PET-OMat-S (machine-learned potential) run on CaMnCoP2 (I-4m2) finished: energy of formation = -0.87 eV per atom
r2SCAN+rVV10 run on rhombohedral GeS₄Sc₂ (R3m) finished: energy of formation = -1.65 eV per atom
BEEF-vdW run on monoclinic ordered HgBr₁.₅I₀.₅ (Cm) finished: energy of formation = -0.55 eV per atom
DFT (PBEsol) run on monoclinic zirconium aluminum gallium nitride (Zr₆Al₂GaN₃) (C2/m) finished: energy of formation = -1.18 eV per atom
PBEsol+D4 run on monoclinic FHNa (C2/m) finished: energy of formation = -1.77 eV per atom
r2SCAN+rVV10+SOC run on cubic tungsten selenide (WSe₃) (Im3̄) finished: energy of formation = -0.20 eV per atom
BEEF-vdW run on rhombohedral lithium zinc arsenide (LiZnAs) (R3̄m) finished: energy of formation = -0.38 eV per atom
DFT (PBEsol) run on trigonal cadmium zinc telluride (CdZn₅Te₆) (P3m1) finished: energy of formation = -0.38 eV per atom